{"formula": "Ba4CeIr2O12", "sg": "R-3m", "xc": "DFT (r2SCAN)", "remark": "with a gain too small to trust", "angle from collinear of the spiral's nearest spins that turn [°]": 76}